Simulation summary

| compound | symmetry | system | functional | result |
|---|---|---|---|---|
| SnCdSe2 | Pmmn | on the lattice of SnZnSe2 | r²SCAN | reflectance R at λ = 589 nm 43.64 %; 589 nm refractive index 3.950; 193 nm refractive index 1.661; extinction coefficient k at 193 nm 2.106 |
| B5N3Sb2 | Imm2, no. 44 | - | rSCAN | reflectance R at λ = 589 nm 61.66 %; extinction coefficient k at 589 nm 2.909; 193 nm refractive index 1.797; extinction coefficient k at 193 nm 1.826 |